First-principles data

Compound; Symmetry; Case; Method; Result
Rb5Sb2As2; C2/m; (100) face; r2SCAN meta-GGA; surface formation energy 0.18 J/m^2
YFe4Al8; I4/mmm; -; r2SCAN meta-GGA; "density 4.62 g/cc; energy relative to the most stable decomposition products -28 meV/atom; cohesive energy per atom 4.34 eV/atom; DOS at EF 0.48 per eV per atom"